formula  case  functional  remark  ΔE_seg for the lowest-energy segregation site, bulk NiAl substitutional reference (negative = attractive) [eV]
Ta substituting for Al at the Σ3 (112)[1-10] symmetric tilt grain boundary in NiAl with the CsCl structure  1 solute atom per 0.80 nm²  PBEsol  not checked against measurements  -0.06